{"formula": "Al2InAg3Se6", "sg": "I-4, no. 82", "xc": "r2SCAN+rVV10", "formation energy from the elements [eV/atom]": -0.64}
{"formula": "Cr0.25Mn0.75B4", "sg": "Pnnm", "case": "random alloy", "xc": "DFT-r2SCAN", "formation energy from the elements [eV/atom]": -0.24}
{"formula": "TcPbO4Br", "sg": "C2/m, no. 12", "xc": "r2SCAN+rVV10", "formation energy from the elements [eV/atom]": -1.41}
{"formula": "Ca5O4(OH)2", "sg": "P-3m1", "xc": "r2SCAN+rVV10", "formation energy from the elements [eV/atom]": -2.79}